Formula; Space group; Functional; Nearest neighbours (In–Ge) [Å]; Nearest neighbours (Pd–In) [Å]; Nearest neighbours (Mg–Pd) [Å]
hexagonal magnesium palladium indium germanide Mg₃PdIn₃Ge₂; P6̄2m, No. 189; r2SCAN; 2.73; 2.76; 2.83